Simulation summary

At the LDA level, rhombohedral ScInSe2Te in R3m, rhombohedral (remark: doubtful: it includes the strain energy of another functional's geometry) shows a formation energy of -1.0 eV/atom. According to SevenNet-0 (machine-learned potential), cubic HfNbFe4 in F-43m, cubic has a formation energy of -0.3 eV/atom. At the PBE level, monoclinic LaTaFe4Si4 in C2/m, monoclinic shows a formation energy of -0.4 eV/atom. According to PET-OMat-S (machine-learned potential), tetragonal LiNd2AgAs4 in P-4m2, tetragonal has a formation energy of -0.9 eV/atom. At the LDA level, Ga2Te3 in R-3m shows a formation energy of -0.2 eV/atom. In the lab, Ga2Te3 (α, F-43m) shows a formation enthalpy of -239 kJ/mol. At the PET-MAD-S 1.6 (machine-learned potential) level, rhombohedral Li4AgBr5 in R-3m, rhombohedral shows a formation energy of -1.6 eV/atom. At the PBE+D3(BJ) level, hexagonal ZrSeTe in P63mc, hexagonal shows a formation energy of -1.0 eV/atom. At the r2SCAN level, YCoNi4 in Cmmm (remark: doubtful: it includes the strain energy of another functional's geometry) shows a formation energy of -0.3 eV/atom. According to r2SCAN+rVV10, orthorhombic InV2CoH6 in Amm2, orthorhombic (remark: doubtful: it includes the strain energy of another functional's geometry) has a formation energy of 0.1 eV/atom. According to r2SCAN, a sheet of PbBi2Te4 has a formation energy of -0.3 eV/atom. At the r2SCAN level, hexagonal SiGe in P63/mmc, hexagonal shows a formation energy of 0.5 eV/atom. According to optB88-vdW, orthorhombic Fe2CoPtNi4 in Pmm2, orthorhombic (remark: doubtful: it includes the strain energy of another functional's geometry) has a formation energy of -0.1 eV/atom. At the r2SCAN level, monoclinic AlBN2 in Cm, monoclinic (remark: doubtful: it includes the strain energy of another functional's geometry) shows a formation energy of -1.1 eV/atom. At the PET-OMat-S (machine-learned potential) level, trigonal Zr2SeTe3 in P3m1, trigonal (remark: doubtful: it includes the strain energy of another functional's geometry) shows a formation energy of -0.9 eV/atom. According to PBEsol, monoclinic Ge11Si in Cm, monoclinic has a formation energy of 0.0 eV/atom. At the LDA level, a sheet of ScSbSTe2 shows a formation energy of -0.8 eV/atom. At the PET-OMat-S (machine-learned potential) level, hexagonal boron nitride in P63/mmc, hexagonal (started as NiAs type) (remark: doubtful: it includes the strain energy of another functional's geometry) shows a formation energy of 0.5 eV/atom. When BN (phase not stated) is measured, the formation enthalpy is -251 kJ/mol (298 K, fluorine bomb calorimetry). According to PBE+D3(BJ), VSnS4 in P-3m1 has a formation energy of -0.7 eV/atom. At the PBE level, tetragonal ScLuAl2O6 in I-42m, tetragonal shows a formation energy of -3.1 eV/atom. At the MS2 level, trigonal Sn2Ge3Si3 in P3m1, trigonal (remark: doubtful: it includes the strain energy of another functional's geometry) shows a formation energy of 0.1 eV/atom. According to rev-vdW-DF2, orthorhombic Pd3AlPb2Br2 in Imm2, orthorhombic has a formation energy of -0.4 eV/atom. At the vdW-DF-cx level, rhombohedral Ru8GeSi7 in R3, rhombohedral (remark: doubtful: it includes the strain energy of another functional's geometry) shows a formation energy of -0.6 eV/atom. According to PBE, 24R-carborundum (remark: doubtful: it includes the strain energy of another functional's geometry) has a formation energy of -0.3 eV/atom. Experimentally, SiC (phase not stated) has a formation enthalpy of -65.3 kJ/mol (298 K, marked uncertain). At the PBEsol level, MnFe2NiGe2 in P3m1 shows a formation energy of -0.2 eV/atom. At the r2SCAN level, L12 Pt3Ag in Pm-3m, cubic shows a formation energy of 0.0 eV/atom. At the AM05 level, tetragonal Sr2InTaO6 in P4/mmm, tetragonal (remark: doubtful: it includes the strain energy of another functional's geometry) shows a formation energy of -2.7 eV/atom. According to LDA, Cd5S4Se in Immm has a formation energy of -0.6 eV/atom. At the r2SCAN level, tetragonal Mn4FeNi5 in P4/mmm, tetragonal (remark: doubtful: it includes the strain energy of another functional's geometry) shows a formation energy of -0.2 eV/atom. At the MACE-MPA-0 (machine-learned potential) level, LaYSc2O6 in P-3m1 shows a formation energy of -3.6 eV/atom. According to r2SCAN+rVV10, In2TeSe in R3m (remark: doubtful: it includes the strain energy of another functional's geometry) has a formation energy of -0.5 eV/atom. At the PET-OMat-S (machine-learned potential) level, cubic silicon(IV) selenide in Pa-3, cubic (remark: doubtful: it includes the strain energy of another functional's geometry) shows a formation energy of 0.0 eV/atom. Experiment gives SiSe2 (phase not stated) a formation enthalpy of -177.6 kJ/mol (single crystal, 298.15 K, fluorine combustion calorimetry). At the PBE level, In3Ga2P3As2 in Imm2 shows a formation energy of -0.3 eV/atom.